Simulation summary

* molybdenum mononitride (Pnma), Al diffusing by the vacancy mechanism, on the Mo site, paired with a V_Mo, axes b < c < a: r²SCAN (remark: not checked against measurements; the perfect host can distort, which makes this less sure; a structure wasn't relaxed in its final electronic state; activation energies built on it missed their lab check) migration barrier (along [010]) 2.77 eV, upper bound on the migration barrier (within the (100) plane) 2.88 eV, upper bound on the migration barrier (in all three dimensions) 3.39 eV, top of the highest hop in which the guest moves (above the lowest guest-vacancy pair) 1.57 eV